Simulation summary

orthorhombic CuNiCoGe2 [Pmma]
functional: DFT-r2SCAN
total magnetic moment per atom: 0.00 μB per atom